First-principles data

4H-SiC [P63mc], P on Si's site next to a vacancy of C, on the quasi-cubic site of C and the quasi-cubic site of Si, net spin 0 μB at charge +1 and 1 μB at charge 0, in a metastable form at charge +1
functional: HSE06
remark: the carrier changes its orbital on the way; from an extrapolated curve; such barriers missed their lab check, and real ones can be far lower
classical capture barrier from the configuration-coordinate curves (electron capture at charge +1): 0.13 eV

hydroxylated m-HfO$_{2}$($\bar{1}$11) with 2.3 terminal and 2.3 bridging OH groups per nm², gain peak (mostly the O-H stretch of hydrogen-bonded OH bonded to two Hf; the lower in wavenumber of 2 such) in the infrared difference spectrum (after less before, reacting groups only, field normal to the surface, 20 cm-1 line width) of the step O-H* + SiCl4 → O-SiCl3* + HCl, cell area 1.3 nm²
functional: r2SCAN+rVV10
remark: not checked against measurements; the product may have lower forms
infrared intensity gained (per cell, as that of one line of the same height): 21 km/mol

a-GaZnO (Ga:Zn = 2:1), Zn atom (bonded to 4 O; 3.81 Å from the defect) at an O vacancy (charge 0; the missing O was bonded to 2 Ga and 1 Zn; nearest metals Ga at 1.7 Å, Zn at 1.7 Å, Ga at 2.4 Å, Ga at 3.2 Å and Ga at 3.5 Å)
functional: HSE06 on r2SCAN geometries
remark: such values missed their lab check; a learned potential made the glass
quadrupole coupling C_Q of ⁶⁷Zn: 17.0 MHz

HF-assisted hydrolysis of the Si-Br bond of SiH(SiH$_{3}$)$_{2}$-Br (cluster model of halogen-etched Si) in water, microsolvated by 3 extra waters, 1 mol/L etchant, associative route
functional: ωB97M-V/SMD//B3LYP-D4
remark: this method missed its lab check; the change with temperature is unreliable; counts from a minimum that may not be reached; rough, as its top isn't a saddle
Gibbs energy barrier at 80 °C (largest rise from the reactants or any minimum reached first, even off the path): 40.8 kJ/mol

TS2 for the aqueous HO$_{2}$⁻ oxidation of the Si-Si bond in the SiF$_{3}$-SiH$_{2}$OH silicon cluster, 3 further explicit waters, etchant at 1 mol/L, multistep oxidation; at this point: Si-O forms, Si-Si breaks, O-O breaks and 3 H transfers
functional: ωB97M-V/SMD//B3LYP-D4
Si-Si Wiberg bond order (bond to the leaving group): 0.63
intrinsic atomic orbital charge on the central Si: 1.73 e
intrinsic atomic orbital charge on the leaving Si: 0.77 e

pristine anatase TiO$_{2}$(101), Cl atom (bonded to Al, and to Ti of the surface; one of 2 alike) of intact adsorbed AlCl3, surface coverage 0.86 nm⁻²
functional: r2SCAN+rVV10
bond length Cl-Al: 2.19 Å
bond length Cl-Ti (to the surface): 2.68 Å
height above the adsorbate-free surface's top heavy atom: 1.7 Å

gaseous SiMe2(NHtBu), name: (tert-butylamido)dimethylsilicon
functional: binary-encounter-Bethe (BEB) theory on Hartree-Fock orbitals with an ωB97M-V threshold
remark: this method missed its lab check
peak total electron-impact ionization cross section: 22.0 Å²

amorphous-phase TiSi$_{2}$O$_{6}$, one CH4 molecule, at one cell's bottleneck, in a ring of 4 Ti, 4 Si and 8 O atoms, centred 1.79 Å from the nearest atom of the undisturbed glass, closest contact H to O 2.20 Å, at the transition state
functional: r2SCAN+rVV10
remark: a learned potential made the glass; bonds of the glass change
harmonic wavenumber of the guest with the glass held still (highest mode): 3260 cm-1
harmonic wavenumber of the guest with the glass held still (2nd highest mode): 3200 cm-1
harmonic wavenumber of the guest with the glass held still (3rd highest mode): 3180 cm-1
harmonic wavenumber of the guest with the glass held still (4th highest mode): 3070 cm-1
harmonic wavenumber of the guest with the glass held still (5th highest mode): 1600 cm-1
harmonic wavenumber of the guest with the glass held still (6th highest mode): 1550 cm-1

Al$_{7}$BN$_{8}$ [No. 8], Si$_{i}$, alloy with an ordered atomic arrangement
functional: HSE06
remark: a lower state may be missing; the guest may have taken a host atom's site; this method missed its lab check
highest stable charge: 4 e

bare Ti(0001), O atom (in C4MoO4; bonded to C, and to 3 Ti of the surface; one of 3 alike) of reacted Mo(CO)6 (split into C4MoO4 (on Ti), C (on Ti), O (on Ti) and CO (on Ti)), coverage 0.84 per nm²
functional: RPBE ΔSCF on r2SCAN+rVV10 geometries
remark: not checked against measurements; other products may be lower
core-level O 1s binding-energy shift (relative to O bonded to C in gaseous hexacarbonylmolybdenum, after adding the adsorbate-free surface's work function): -3.17 eV

Mg+Zr co-substituted rocksalt AlN (cation-site fractions: 25% Mg, 25% Zr), cell and ions relaxed to zero stress, single Al$_{24}$Mg$_{12}$Zr$_{12}$N$_{48}$ SQS cell
functional: r2SCAN+rVV10
remark: this method missed its lab check
energy relative to the wurtzite phase: -19.7 meV per formula unit

HfZrO4 [Pc], Al on Hf's site next to La on Hf's site, polar orthorhombic phase, Hf and Zr in alternate (001) planes, charge -1, spin 1/2, about C1 symmetry, nucleus: La with 8 O at 2.21 to 2.95 Å, part of the defect, 2.6 Å from the atom with the most spin
functional: HSE06
remark: this charge is never the stable one; the isotropic part lacks core polarization
principal ¹³⁹La hyperfine value (smallest in size): 19.7 MHz
principal ¹³⁹La hyperfine value (middle in size): 19.9 MHz
principal ¹³⁹La hyperfine value (largest in size): 67.8 MHz